Computed values

When SrCaNi4Ge2 (space group P-6m2) is calculated with r2SCAN, the bulk elastic modulus is 82 GPa.
When AlSiP (space group P3m1) is calculated with r2SCAN, the bulk elastic modulus is 91 GPa.
We ran r2SCAN+U on FeRhO4 (iron rhodium oxide) (space group P21/c) and found that its bulk elastic modulus is 194 GPa.
When intermetallic Y2RhCu2 (space group C2/m) is calculated with r2SCAN, the bulk elastic modulus is 86 GPa.
When TiNb2Si2 (titanium niobium silicide) (space group P4/mbm) is calculated with r2SCAN, the bulk elastic modulus is 191 GPa.
When Ce2Ge3O9 (space group P-1) is calculated with r2SCAN+U, the bulk elastic modulus is 149 GPa.
We ran r2SCAN+rVV10 on KPrSiSe4 (space group P21) and found that its bulk elastic modulus is 25 GPa.
We ran r2SCAN on Ba8AgAu5 (space group I-4) and found that its bulk elastic modulus is 23 GPa.
We ran r2SCAN on intermetallic BaNi3 (space group R-3m) and found that its bulk elastic modulus is 79 GPa.
When UPSe (space group P4/nmm) is calculated with r2SCAN, the bulk elastic modulus is 86 GPa.
When La2CoCu3 (space group Pmm2) is calculated with r2SCAN, the bulk elastic modulus is 71 GPa.
When SrB2TeO6 (space group R-3) is calculated with r2SCAN, the bulk elastic modulus is 106 GPa.
We ran r2SCAN on intermetallic Ca4Rh (space group I41/amd) and found that its bulk elastic modulus is 27 GPa.
We ran r2SCAN on Ni9SnSi2 (nickel tin silicide) (space group P4/mmm) and found that its bulk elastic modulus is 218 GPa.
We ran r2SCAN on intermetallic Ni2CoAl (space group I4/mmm) and found that its bulk elastic modulus is 191 GPa.
When NiBi2 (space group C2/m) is calculated with r2SCAN, the bulk elastic modulus is 44 GPa.
We ran r2SCAN on SrAu2(SO4)4 (space group C2/c) and found that its bulk elastic modulus is 24 GPa.
When C6H4N2S2 (space group P21/c) is calculated with r2SCAN+rVV10, the bulk elastic modulus is 15 GPa.
We ran r2SCAN on intermetallic Ba2Pt2Cu (space group Immm) and found that its bulk elastic modulus is 62 GPa.
When RhInSb (space group F-43m) is calculated with r2SCAN, the bulk elastic modulus is 113 GPa.
When Ag2BeSiS4 (space group I-4) is calculated with r2SCAN, the bulk elastic modulus is 74 GPa.
When La6O8Se (space group R-3) is calculated with r2SCAN, the bulk elastic modulus is 57 GPa.
When MnIn2F6 (space group P-1) is calculated with r2SCAN+U, the bulk elastic modulus is 60 GPa.
We ran r2SCAN+U on NiPtSnO6 (space group P42nm) and found that its bulk elastic modulus is 160 GPa.
We ran r2SCAN on K-phase YSiO2N (space group C2/c) and found that its bulk elastic modulus is 126 GPa.
When Cu6TiGeS8 (space group F-43m) is calculated with r2SCAN, the bulk elastic modulus is 86 GPa.
When NaSb (sodium antimonide) (space group P21/c) is calculated with r2SCAN+rVV10, the bulk elastic modulus is 24 GPa.
When RbPbPS4 (space group P212121) is calculated with r2SCAN+rVV10, the bulk elastic modulus is 20 GPa.
We ran r2SCAN on BaAg2F8 (barium silver fluoride) (space group I-4) and found that its bulk elastic modulus is 28 GPa.
We ran r2SCAN on (NH4)2NaInF6 (space group Fm-3m) and found that its bulk elastic modulus is 51 GPa.
When Ti6CuP2 (titanium copper phosphide) (space group P-62m) is calculated with r2SCAN, the bulk elastic modulus is 155 GPa.
We ran r2SCAN on Ti4Sb2AsP (space group P-3m1) and found that its bulk elastic modulus is 117 GPa.